DFT results

[r2SCAN] (110)-oriented orthorhombic AlCuNi2 surface [Pmmm, #47], 8.2 Å thick film: work function Φ = 4.90 eV
[PBEsol] orthorhombic RhSc3 [Pnma, #62]: softest optical mode frequency at q = 0 (negative if unstable) = -30.67 cm-1